{"formula": "Rh2HfY", "sg": "P4/mmm", "xc": "DFT-r2SCAN", "optical reflectivity R at 450 nm [%]": 37, "optical reflectivity R at 550 nm [%]": 40, "optical reflectivity R at 633 nm [%]": 45, "optical reflectivity R at 650 nm [%]": 46}
{"formula": "V4YCa3O12", "sg": "Pm", "xc": "DFT-HSE06", "largest sphere-integrated V moment magnitude [μ_B]": 1.02}